Computed values

| crystal | case | method | remark | Zn 2p3/2 binding energy shift relative to the substrate peak [eV] | Zn 2p3/2 initial-state shift vs. the substrate line [eV] | final-state component of the Zn 2p3/2 CLS (referenced to the substrate line) [eV] |
|---|---|---|---|---|---|---|
| hydroxylated wurtzite ZnO(10-10) with 3.0 terminal OH, 3.0 bridging OH and 3.0 H2O per nm² | surface Zn atom (bonded to 3 O, and to Cl of the adsorbate; 1.6 Å below the adsorbate-free surface's top heavy atom) beside reacted MoO2Cl2 (split into ClHMoO3 (with OH from the slab, with no bond to the surface) and Cl (on Zn)), coverage 0.75 per nm² | r2SCAN ΔSCF on r2SCAN+rVV10 geometries | its lab check passed, but had no case like this; other products may be lower | 0.58 | 0.44 | 0.14 |